Calculated properties

ordered MoS0.5Se0.75Te0.75 (Pm), uniaxial strain ∥ [100]: +0.75%
functional: PBE+D3(BJ)
near-Fermi-level density of states (DOS, window half-width ≈ 0.4 eV): 0.376 states/eV per atom
ΔE vs. the undeformed cell: 0.482 meV/atom
axial stress under uniaxial loading (tensile positive): 1.001 GPa

SnSb (Pmna), -3% biaxial strain in the (001) plane, other dimensions held
functional: PBEsol
remark: doubtful
ΔE vs. the undeformed cell: 20.55 meV/atom

In2B3P5 (Imm2)
functional: r2SCAN
ρ: 4.242 g cm⁻³
nearest-neighbor distance averaged over all atoms: 2.110 Å
length of lattice vector a: 3.502 Å
b: 17.66 Å
cell length c: 5.276 Å
mean distance between the P site and its first-shell neighbors: 2.051 Å

ordered Hf0.5Zr0.5S2 (Pmmn)
functional: PBE
directionally averaged hole effective mass (harmonic mean): 0.392 m₀

PbB2GeO6 (R-3), -1.5% (0001) biaxial strain
functional: PBE
atomic volume: 11.5 A^3/atom

ordered AlSb0.75P0.25 (P-43m), under biaxial strain of -3% in the (001) plane, other dimensions fixed
functional: PBEsol
remark: doubtful
ΔE vs. the undeformed cell: 22.05 meV/atom

Sb2SeTe2, isolated sheet, ε_biax = +0.75% in plane
functional: PBE
remark: doubtful
electron affinity (EA): 4.69 eV

MoSi2C3 (P3m1)
functional: SevenNet-l3i5 (machine-learned potential)
second-order elastic constant C11: 338.6 GPa
second-order elastic constant C12: 151.0 GPa
second-order elastic constant C13: 144.5 GPa
second-order elastic constant C33: 357.7 GPa
second-order elastic constant C44: -87.36 GPa

Nb2WMo2 (R-3m)
functional: PBEsol
atomic volume: 16.2 A^3/atom

TaNb2AsO10 (Pm), uniaxial strain ∥ [010]: -3%
functional: r2SCAN
calculated lowest direct bandgap: 1.204 eV

Cd4Cr2O7 (P63/mmc)
functional: r2SCAN
calculated E_g sampled on the k-grid (possibly larger than the full-zone gap, set to 0 when less than 0.1 eV): 0.00 eV

Al3P2As (P3m1), -0.8% biaxial strain in the (0001) plane
functional: HSE06@PBE
calculated lowest direct bandgap: 3.260 eV

NbMoSeSTe2 (P3m1)
functional: rev-vdW-DF2
formation energy per atom: -0.60 eV/atom

B3AlP2Sb2 (Amm2), +1.8% shear strain between [100] and [010]
functional: PBE
near-Fermi-level density of states (DOS, window half-width ≈ 0.2 eV): 0.167 states/eV per atom
ΔE vs. the undeformed cell: 0.726 meV/atom
tangential stress: 0.761 GPa

ZnSn7O8 (I4mm)
functional: PBE+D3(BJ)
ρ: 6.188 g cm⁻³
nearest-neighbor distance averaged over all atoms: 2.194 Å
length of lattice vector a: 3.846 Å
cell length c: 37.16 Å
mean distance between the zinc site and the 4 closest atoms: 2.035 Å

BiFeO3 (R3m)
functional: LDA
remark: doubtful: it includes the strain energy of another functional's geometry
formation energy per atom: -1.53 eV/atom